Computed values

According to HSE06, PtGeSi (space group F-43m) has a near-Fermi-level density of states (DOS, window half-width ≈ 0.2 eV) of 0.317 states/eV per atom and a mean carrier speed at the Fermi energy of 10.95 10⁵ m/s.
At the PBEsol level, Na2RuBr6 (sodium ruthenium bromide) (space group R-3) (remark: doubtful: it includes the strain energy of another functional's geometry) shows a formation energy per atom of -1.0 eV per atom.
At the PBEsol level, CdNi2AuN (cadmium nickel gold nitride) (space group P4/mmm) shows a near-Fermi-level density of states (DOS, window half-width ≈ 0.2 eV) of 0.766 states/eV per atom, a polycrystalline shear modulus in the Voigt-Reuss-Hill approximation of 35.73 GPa, an aggregate Young's modulus Y (VRH) of 99.87 GPa, a single-crystal elastic constant C11 of 276.2 GPa, a single-crystal elastic constant C12 of 208.8 GPa and a single-crystal elastic constant C13 of 108.2 GPa.
According to HISS, CdAgSbO4 (space group I-4) (lattice fixed to that of AgZnSbO4) has a calculated band gap of 2.7 eV.
At the PET-OMAD-S (machine-learned potential) level, MgCdSe2 (magnesium cadmium selenide) (space group P4/mmm) (remark: without LO-TO splitting) shows a highest Γ-point phonon frequency of 182 cm-1.
At the HSE06 level, LiTaRuSi (lithium tantalum ruthenium silicide) (space group F-43m) shows a calculated lowest direct bandgap of 2.275 eV.
According to r2SCAN, AgPd intermetallic (space group P3m1) has an average volume per atom of 16 Å3/atom.
According to HSE06, Ag2TlBSe4 (space group I-4) has a calculated lowest direct bandgap of 1.119 eV.
At the HSE06 level, Mg2V2O7 (magnesium vanadium oxide) (space group P-1) (-3% (010) biaxial strain) shows a calculated band gap of 4.3 eV.
At the PET-OMAD-S (machine-learned potential) level, Sn5SSe2Te2 (space group R3m) shows a softest optical mode frequency at q = 0 (negative if unstable) of 19.25 cm-1.
According to PBEsol, LaYSc2Au4Ga4 (space group C2/m) has a near-Fermi-level density of states (DOS, window half-width ≈ 0.4 eV) of 0.546 states/eV per atom, a polycrystalline shear modulus in the Voigt-Reuss-Hill approximation of 50.97 GPa, an aggregate Young's modulus Y (VRH) of 131.1 GPa, a maximum zone-centre phonon frequency ω_max of the modelled cell of 242.7 cm-1, a formation energy referenced to the P-3m1 phases of YScAu2Ga2 and LaScAu2Ga2 of 9.509 meV/atom and a Poisson's ratio (Voigt–Reuss–Hill average) of 0.286.
At the rSCAN level, VRh2Sn intermetallic (space group I4/mmm) shows a magnetization M of 0.5 Bohr magnetons per atom.
According to r2SCAN, Mg2Ba2TeSe3 (space group Pm) has an average volume per atom of 29 Å3/atom.
According to HSE06, TaNb2 intermetallic (space group Cmcm) has a softest optical mode frequency at q = 0 (negative if unstable) of 90.05 cm-1.
According to HSE12s+SOC, Ag4CaAs2 (silver calcium arsenide) (space group R-3m) has an average volume per atom of 20 Å3/atom.
At the PBEsol level, Ca2BiBr (space group R-3m) (+2% uniaxial strain along [0001]) shows a softest optical mode frequency at q = 0 (negative if unstable) of 40.29 cm-1.